First-principles data

Ge3Si3N8 (C2), +0.5% uniaxial strain along [100]
functional: PBEsol+D3(BJ)
mean electron effective mass: 0.38 electron masses

Zn3Sr2BaO6 (C2, No. 5)
functional: DFT-LDA
mean electron effective mass: 0.37 electron masses

h-boron nitride, -3% uniaxial strain along [11-20]
functional: rev-vdW-DF2
mean electron effective mass: 0.52 electron masses

K5RbCl6 (C2/m, No. 12), +1.5% biaxial strain in the (100) plane
functional: DFT (PBEsol)
mean electron effective mass: 0.44 electron masses